Computed values

Compound  System  Method  Result
gaseous SiH(OSiH3)⁻  doublet, anion of: hydrido(siloxo)silicon  ωB97X-D3(BJ)  central Si partial charge (Hirshfeld) -0.37 e; Hirshfeld charge of the monatomic H ligand on the Si center -0.16 e; Hirshfeld charge on the siloxo ligand -0.47 e; Hirshfeld spin population on the central Si atom 0.85; Hirshfeld ρ_s of the terminal H at the central Si 0.04; Hirshfeld spin population on the siloxo ligand 0.11
gaseous SiH(SiH3)2⁻  singlet, anion of: hydridobis(silyl)silicon  ωB97X-D3(BJ)  central Si partial charge (Hirshfeld) -0.32 e; Hirshfeld charge of the monatomic H ligand on the Si center -0.12 e; Hirshfeld charge on each silyl ligand -0.28 e
gaseous SiMe2(SiMe3)  name: dimethyl(trimethylsilyl)silicon  ωB97X-D3(BJ)  central Si partial charge (Hirshfeld) 0.16 e; Hirshfeld charge per methyl ligand -0.09 e; Hirshfeld charge on the trimethylsilyl ligand 0.01 e; Hirshfeld spin population on the central Si atom 0.73; spin population (Hirshfeld) of each Me ligand 0.07; Hirshfeld spin population on the trimethylsilyl ligand 0.12
gaseous SiH3(NSi2H6)⁺  doublet, cation of: trisilylamine (TSA)  ωB97X-D3(BJ)  central Si partial charge (Hirshfeld) 0.47 e; Hirshfeld charge of the least positive terminal H on the central Si -0.03 e; highest Hirshfeld charge on a terminal H atom bonded to the central Si -0.02 e; Hirshfeld charge on the disilylamido ligand 0.60 e; Hirshfeld spin population on the central Si atom 0.04; minimum spin population (Hirshfeld) of a terminal hydrogen atom bound to the central silicon 0.00
gaseous SiCl3(OSiMe3)  name: trichloro(trimethylsiloxy)silane  ωB97X-D3(BJ)  central Si partial charge (Hirshfeld) 0.41 e; Hirshfeld charge on each Cl atom -0.10 e; Hirshfeld charge on the trimethylsiloxo ligand -0.11 e
gaseous SiF(OSiH3)⁻  doublet, anion of: fluoro(siloxo)silicon  ωB97X-D3(BJ)  central Si partial charge (Hirshfeld) -0.28 e; F Hirshfeld charge -0.29 e; Hirshfeld charge on the siloxo ligand -0.44 e; Hirshfeld spin population on the central Si atom 0.84; Hirshfeld ρ_s(F) 0.06; Hirshfeld spin population on the siloxo ligand 0.10
gaseous SiH3(OSiMe3)  name: (trimethylsiloxy)silane  ωB97X-D3(BJ)  central Si partial charge (Hirshfeld) 0.39 e; Hirshfeld charge q per single-atom H ligand on the central Si -0.08 e; Hirshfeld charge on the trimethylsiloxo ligand -0.14 e